First-principles data

Y3SBr7 [P3m1] by r2SCAN+rVV10 => layer strain upon isolation from the bulk 0.2 %, interlayer spacing in the crystal 6.25 Å, shortest interlayer contact distance d_min 3.87 Å
AlBS3 [Cmc21, orthorhombic] by r2SCAN+rVV10 => layer strain upon isolation from the bulk 0.0 %, interlayer spacing in the crystal 9.22 Å, shortest interlayer contact distance d_min 3.80 Å
BeSe [P4/nmm, tetragonal] by r2SCAN+rVV10 => layer strain upon isolation from the bulk -0.2 %, interlayer spacing in the crystal 5.66 Å, shortest interlayer contact distance d_min 3.94 Å
In4(P2S6)3 [P21/c, monoclinic] by r2SCAN+rVV10 => layer strain upon isolation from the bulk 0.0 %, interlayer spacing in the crystal 6.54 Å, shortest interlayer contact distance d_min 3.72 Å
NbBS [R-3m, rhombohedral] by r2SCAN+rVV10 => layer strain upon isolation from the bulk 0.0 %, interlayer spacing in the crystal 9.53 Å, shortest interlayer contact distance d_min 3.60 Å
Bi2TeSe2 [R3m] by r2SCAN+rVV10 => layer strain upon isolation from the bulk -0.4 %, interlayer spacing in the crystal 10.02 Å, shortest interlayer contact distance d_min 3.81 Å
Pt3GeBi5 [P31m] by r2SCAN+rVV10 => layer strain upon isolation from the bulk -0.5 %, interlayer spacing in the crystal 5.96 Å, shortest interlayer contact distance d_min 3.45 Å
YBr3 [R-3, rhombohedral] by r2SCAN+rVV10 => layer strain upon isolation from the bulk 0.4 %, interlayer spacing in the crystal 6.33 Å, shortest interlayer contact distance d_min 3.91 Å